Task: estimate the RPBE//r2SCAN+rVV10 result for the reaction Zr(N2H4)* + N2H4(g) → Zr(N2H4)2* at a top Zr atom (originally bonded to 6 F) on β-ZrF<sub>4</sub>(100) surface (1.54 nm² cell) (remark: not checked against measurements; a state may be metastable).
Answer: reaction energy of the ligand's uptake -0.26 eV

Task: estimate the harmonic transition-state theory on RPBE//rev-vdW-DF2 result for the reaction Hacac* → acac* + H* on Al/Ru-terminated RuAl(110) (Hacac: acetylacetone (enol), acac: acetylacetonate).
Answer: log10 of the forward rate constant in s⁻¹ (200 °C) 10.3, log10 of the forward rate constant in s⁻¹ (300 °C) 10.8, log10 of the forward rate constant in s⁻¹ (400 °C) 11.2, log10 of the backward rate constant in s⁻¹ (300 °C, per site at unit coverages) 3.2 and log10 of the reaction probability per collision from the gas (300 °C) -9.5

Q: What does r2SCAN meta-GGA give for La–Y co-doped polar o-phase HfO<sub>2</sub> (Pca2_1) with La on 3.12% and Y on 3.12% of cation sites, compensated by vacancies on 1.56% of O sites (stress-free, one quasi-random Hf30LaYO63 cell, lowest unconstrained path found for polarization reversal in 32 formula units) (remark: not checked against measurements)?
A: The switching barrier is 52.7 meV per formula unit.

Task: estimate the HSE06 hybrid DFT result for a P vacancy adjacent to a N-on-P substitution (V<sub>P</sub>–N<sub>P</sub>) in InP (charge 0, spin 1/2, about C1 symmetry, nucleus: In with 1 N at 2.23 Å and 3 P at 2.58 to 2.59 Å, 3.72 Å from the atom with the most spin) (remark: this charge is never the stable one; the isotropic part lacks core polarization).
Answer: isotropic ¹¹⁵In hyperfine coupling a 179 MHz and axial ¹¹⁵In hyperfine coupling b (A∥ = a + 2b) 8.49 MHz

Task: estimate the optB88-vdW//rev-vdW-DF2 result for the reaction W(CH<sub>3</sub>)<sub>6</sub>* → W(CH<sub>3</sub>)<sub>5</sub>* + CH<sub>3</sub>* on Si-terminated tetragonal WSi<sub>2</sub>(112) precovered with 6.4 Cl per nm² (1.24 nm² cell) (remark: the same calculation in rev-vdW-DF2 missed its lab check on clean surfaces' barriers; the layer has a lower arrangement that the search missed; the surface itself rearranges; the layer rearranges into a higher form than its reference, and a lower one may exist; may include a further rebuilding of the surface; any barrier to entering the layer is left out; no saddle, as the path falls straight to the products; further bonds break past the saddle).
Answer: energy of the proposed path's top relative to the gas-phase reactant -0.60 eV

Task: estimate the r2SCAN meta-GGA result for Si-doped BP (F-43m, 6.7×10²⁰ cm⁻³, 1.56% of B sites substituted) (periodic array of neutral dopants, at the undoped r2SCAN lattice) (remark: not checked against measurements).
Answer: mean linear lattice strain if the cell were freed 0.252 %, linear lattice strain per dopant density 3.76 Å³ and calculated change in the band gap from the dopants' lattice strain alone 0.010 eV

Q: What does HSE06 hybrid DFT give for a Mg-on-Ga substitution adjacent to a Be-on-Ga substitution (Mg<sub>Ga</sub>–Be<sub>Ga</sub>) in beta-Ga<sub>2</sub>O<sub>3</sub> (in its lowest form at each charge) (remark: not checked against measurements)?
A: The transition level above valence band (0/-1) is 1.44 eV, the pressure coefficient of the transition level's height above the valence band (0/-1) is -21 meV/GPa and the pressure coefficient of the transition level's depth below the conduction band (0/-1) is 67 meV/GPa.

Q: What does r2SCAN meta-GGA give for an excess Ti atom in non-crystalline AlN (charge 0, mean over cells' lowest sites) (remark: not checked against measurements; a learned potential made the glass)?
A: The solution energy (against bulk Ti) is 0.93 eV and the solution energy (against a free Ti atom) is -3.72 eV.

Q: What does r2SCAN meta-GGA give for an interstitial H atom (H<sub>i</sub>) in AlAs (net spin 1 μB at charge 0 and 0 μB at charge -1) (remark: one charge is never the lowest (negative U); this method missed its lab check)?
A: The transition level above valence band (0/-1) is 0.30 eV and the transition level below conduction band (0/-1) is 1.51 eV.

Q: What does LAK on r2SCAN geometries give for an In atom (bonded to 6 O; 3.97 Å from the defect) at interstitial H (charge -1; as H on metal; nearest metals Zn at 1.7 Å, Ga at 1.8 Å, In at 2.6 Å, Ga at 3.0 Å and Zn at 3.0 Å) in amorphous multicomponent oxide with In, Ga and Zn cations in a mole ratio of 2:1:3 (remark: such values missed their lab check, which had only other elements; a learned potential made the glass; usually not the lowest form at this charge; the sign means little, as η is near 1)?
A: The quadrupole coupling C_Q of ¹¹⁵In is 135 MHz.

Task: estimate the HSE06 hybrid DFT result for an Al vacancy adjacent to a Hf-on-Al substitution (V<sub>Al</sub>–Hf<sub>Al</sub>) in α-Al<sub>2</sub>O<sub>3</sub> (in its lowest form at each charge) (remark: the supercell may bias an open shell's anisotropy; not checked against measurements).
Answer: slope of the formation energy with tensile biaxial strain in the (001) plane (charge 0) -223 meV/%, slope of the formation energy with tensile strain under uniaxial stress along [100] (charge 0, minimum over orientations) -113 meV/% and slope of the formation energy with tensile strain under uniaxial stress along [100] (charge 0, maximum over orientations) -30 meV/%

Task: estimate the r2SCAN+rVV10 with HSE06 band edges result for a Cr-on-Pb substitution (Cr<sub>Pb</sub>) in galena (PbS) (remark: this method missed its lab check on levels).
Answer: zero phonon line (hole capture at charge 0) 0.57 eV, relaxation energy (hole capture at charge 0) 0.60 eV and classical barrier to nonradiative capture (hole capture at charge 0) 0.00 eV

Q: What does r2SCAN-D4//ωB97X-D3(BJ) give for the gas-phase protolysis Rh(Me-amd)(CO)2 + CH3SH → Rh(CH3S)(CO)2 + HMe-amd (HMe-amd: N,N'-dimethylacetamidine, Me-amd: N,N'-dimethylacetamidinate) (remark: the same calculation in ωB97M-V missed its lab check on activation energies; the saddle lies below the separated products)?
A: The activation enthalpy at 298 K (from separated reactants, singlet path) is 9.1 kJ/mol.

Q: What does HSE06 hybrid DFT give for an N vacancy plus O close to the interface between Al<sub>2</sub>O<sub>3</sub> and the (0001) face of GaN (0.9 Å into the GaN from interface 2, the N face, (000-1), of GaN against Al2O3) (remark: one site in one model; not checked against measurements)?
A: The passivation reaction energy (negative if exothermic) exchanging atoms with O2 molecules (Fermi level at mid-gap of GaN) is -4.86 eV and the passivation reaction energy (negative if exothermic) from H2O, releasing H2 (Fermi level at mid-gap of GaN) is -2.25 eV.

Task: estimate the LAK on r2SCAN geometries result for an O atom (bonded to 2 In and 2 Zn; 3.50 Å from the defect) at an O vacancy (charge 0; the missing O was bonded to 3 In and 1 Zn; nearest metals In at 1.7 Å, In at 2.2 Å, Zn at 2.3 Å, In at 2.7 Å and Zn at 3.4 Å) in amorphous indium-zinc oxide (2:1 In:Zn) (remark: such values missed their lab check; a learned potential made the glass; it may ionize in a larger cell).
Answer: quadrupole coupling C_Q of ¹⁷O -1.00 MHz

Q: What does r2SCAN meta-GGA give for a substitutional Rh dopant (Rh<sub>Re</sub>) in Re (space group P6<sub>3</sub>/mmc) (remark: not checked against measurements)?
A: The solution energy (against bulk Rh) is -0.55 eV.